First-principles data

Compound  Case  Method  Remark  Result
hydroxylated α-Al2O3(0001), with 15.3 bridging OH per nm²  O atom (in C10H14IrO4; bonded to C; accepting 2 H bonds from O) of the adsorbed product of the step O-H* + Ir(acac)3 → O-Ir(acac)2* + Hacac, coverage 0.73 per nm²  r2SCAN on r2SCAN+rVV10 geometries  the product may have lower forms  ground-state q_Bader(O) -1.22 e; Bader charge on O in the core-hole state, including the charge of the hole -0.74 e; increase in the adsorbate's Bader electron population with the core hole (an overestimate of the charge transfer) 0.17
Si–Si backbond cleavage by aqueous OH⁻ at SiH-Si in the H-terminated Si9 dimer cluster model of Si(100)  associative pathway, 3 additional explicit waters, etchant concentration 1 mol/L  r2SCAN-D4/SMD//B3LYP-D4  this method missed its lab check  reactant-complex free energy at 25 °C, referenced to the free reactants 30.7 kJ mol⁻¹; ΔG of TS1 for Si-O bond formation at 25 °C with respect to the separate reactants 49.6 kJ mol⁻¹; G_rel of the 1st intermediate (adduct, T = 25 °C, referenced to separated reactants) 32.8 kJ mol⁻¹; free energy of the second transition state (Si–Si bond breaking) with respect to the isolated reactants at 25 °C 50.5 kJ mol⁻¹; G_rel of intermediate 2 after bond scission and attachment of a new group to the center (25 °C, reference: separated reactants) 30.1 kJ mol⁻¹; Gibbs free energy of TS3 (H transfer) relative to the separated reactants at 25 °C 24.7 kJ mol⁻¹
reduced-density amorphous InGaZnO4 (ρ = 5.24 g cm⁻³)  O atom (bonded to 2 Ga and 1 Zn; 3.21 Å from the defect) at interstitial H (charge -1; as H on metal; nearest metals Ga at 1.6 Å, Zn at 1.8 Å, Ga at 3.0 Å, Zn at 3.2 Å and Ga at 3.3 Å)  LAK on r2SCAN geometries  such values missed their lab check; a learned potential made the glass; usually not the lowest form at this charge  ¹⁷O quadrupolar coupling constant C_Q 5.00 MHz
pristine monoclinic HfO2(-111) slab after adding 0.8 HCl per nm² as adsorbate  lateral cell area of 1.31 nm²  r2SCAN+rVV10  -  initial-state mean Bader charge of the surface hafnium atoms that go on to bond 1 added Cl 2.69 e; mean atoms-in-molecules (AIM) Bader charge after the modification for surface Hf having 1 added Cl in its coordination shell 2.69 e; avg. Hf-O back bond length, surface before modification, intact bonds, surface Hf with 1 added Cl 2.098 Å; mean d(Hf–O) of intact back bonds, post-modification, surface Hf with 1 added Cl 2.154 Å
amorphous In-Zn-O with In:Zn = 1:3  O atom (bonded to 1 In and 3 Zn; 2.65 Å from the defect) at interstitial H (charge -1; as H on metal; nearest metals Zn at 1.7 Å, Zn at 1.8 Å, In at 2.7 Å, Zn at 2.7 Å and Zn at 2.9 Å)  HSE06 on r2SCAN geometries  such values missed their lab check; a learned potential made the glass; usually not the lowest form at this charge  ¹⁷O quadrupolar coupling constant C_Q 1.87 MHz
Ir(MeCp)(chd) adsorbed on Ir(111) precovered with 5.6 NH per nm²  1.61 nm² cell, chd: 1,3-cyclohexadiene  r2SCAN+rVV10//rev-vdW-DF2  the same calculation in rev-vdW-DF2 missed its lab check on clean surfaces; the layer has a lower arrangement that the search missed; the search may have missed a lower arrangement of the layer; it binds differently on the clean surface  change in adsorption energy relative to the clean surface (positive = weaker binding) 0.36 eV
gas-phase dissociation Hf(NMe2)4⁺ → Hf(NMe2)3 + NMe2⁺  -  ωB97M-V//ωB97X-D3(BJ)  not checked against measurements; a ground state's spin is unsure; the ion is taken intact, though it has a lower isomer  dissociation energy at 0 K 6.02 eV
gas-phase dissociative ionization e⁻ + AlCl3(NHMe2) → AlCl3⁺ + HNMe2 + 2 e⁻  -  PBE0-D3(BJ)//ωB97X-D3(BJ)  not checked against measurements  thermochemical threshold at 0 K 13.06 eV